DFT results

compound; space group; system; functional; result
Cu2HfS3(010); P2_1/m; 3.6-Å-thick slab; r²SCAN; ionization energy 5.47 eV
Ti4Co5Cu; P4/mmm; -; PET-OMat-S (machine-learned potential); bulk modulus 157 GPa